DFT results

[MACE-MPA-0 (machine-learned potential)] HfZrTi2O8 in Pm, +3% uniaxial strain along [010]: E(ε) − E(0) = 3.278 meV per atom, σ_uniaxial (tensile > 0) = 2.864 GPa
[PW91] ordered Si0.5Ge0.25Sn0.25 in #156: volume per atom = 25 Å3/atom